Calculations on Ru3TaTi2 (Cmmm) with DFT (PBEsol) (remark: doubtful) yield a density of electronic states g(E) within roughly 0.4 eV on either side of the Fermi level of 0.582 states/eV per atom.
With DFT (PBEsol), we obtain for the (010) surface of MoFe (Cmme) (4.2 Å film) a magnetization M of 1.1 Bohr magnetons per atom.
With mBJ, we obtain for Al3Ga2InSb6 (P1) a computed E_g of 1.1 eV.
Calculations on AlGaO3 (P21) with DFT (PBEsol) yield a cell parameter a of 5.616 Å, a unit-cell parameter b of 5.009 Å, a c of 5.672 Å and a lattice parameter β (conventional cell) of 119.5 degrees.
Calculations on As substituting for S (site 1 of 4) in W3MoS8 (Pmm2) (1 in 16) with PBE+D3(BJ) yield a cell parameter a of 3.170 Å, a unit-cell parameter b of 11.98 Å, a c of 5.488 Å, a mean distance between the dopant and its 3 nearest neighbours of 2.528 Å and a relative change in mean atomic volume of -0.216 %.
Calculations on a neutral Fe vacancy defect (Vac_Fe) (site 2 of 2) in Fe2O14P4Sr (P-1) (42-atom supercell) with DFT (PBE) (remark: not the ground state; doubtful) yield a total magnetic moment per cell of 9.992 μ_B.
With DFT (PBE), we obtain for a neutral Hf vacancy defect (Vac_Hf) in C2HfTa (R-3m) (vs. pure elements, 28 atoms/cell) (remark: doubtful: it includes the strain energy of another functional's geometry) a ΔE_f of 6.1 eV.
With DFT (PBEsol), we obtain for Hf2O8TiV (P2/m) (remark: doubtful) a density of electronic states g(E) within roughly 0.4 eV on either side of the Fermi level of 0.232 states/eV per atom and a spin polarization P close to the Fermi level of 97.37 %.
Calculations on MgRuN2 (R3m) with DFT (PBEsol) yield a mean magnitude of the group velocity on the Fermi surface of 1.812 10⁵ m/s.
Calculations on Ge2P4Si (P21/m) with PET-OMAD-S (machine-learned potential) yield a max. Γ phonon freq. (computed cell) of 496.1 cm⁻¹.
Calculations on the (11-20) surface of hexagonal MoP (9.6 Å thick layer) with DFT (LDA) yield an avg. NN distance r_NN of 2.391 Å, a slab thickness between the outermost nuclei of 8.223 Å and a minimum atomic pair distance r_min of 2.346 Å.
With HSE06@PBE, we obtain for CdLi4P2 (R-3m) a computed direct gap E_g,dir of 2.079 eV.